Crystal & Space group & System & Functional & Remark & Result \\
\hline
CuY$_{3}$GeSe$_{7}$ & P6$_{3}$ & selenium monovacancy, 6c site (0.09, 0.57, 0.75), most favorable growth conditions for this defect & r²SCAN with HSE06 band edges & further charges may be stable & formation energy E$_{f}$ of the defect with charge +2 for a Fermi level at the top of the valence band 0.12 eV; formation energy E$_{f}$ of the defect with charge +1 for a Fermi level at the top of the valence band 0.97 eV; formation energy E$_{f}$ of the defect with charge 0 for a Fermi level at the top of the valence band 1.28 eV \\
GaAs & - & substitutional silicon impurity at the arsenic site complexed with a substitutional magnesium impurity at the gallium site & hybrid DFT (HSE06) & - & (0/-) thermodynamic transition level above the valence band edge 0.11 eV; (0/-) thermodynamic transition level below the conduction band edge 1.24 eV; (-/2-) thermodynamic transition level above the valence band edge 0.80 eV; (-/2-) thermodynamic transition level below the conduction band edge 0.55 eV \\